Simulation summary

r2SCAN with spin–orbit coupling predicts that monoclinic Fe3PdAl4 (P2/m) has a μ_orb of Pd (spins ∥ [1 0 −0.02]) of 0.004 μB.

r2SCAN with spin–orbit coupling predicts that tetragonal FeNiAs (P4/nmm) has a Fe orbital moment for magnetization along the c axis of 0.045 μB and an iron orbital moment m_orb for S ∥ a of 0.043 μB.

r2SCAN with spin–orbit coupling predicts that HfFeB4 (Cmmm) has a μ_orb of Fe (spins ∥ [−0.11 1 0]) of 0.034 μB.

r2SCAN with spin–orbit coupling predicts that WFe2Ni (I-4m2) has a W orbital moment for magnetization along the c axis of 0.035 μB and a tungsten orbital moment m_orb for S ∥ a of 0.016 μB.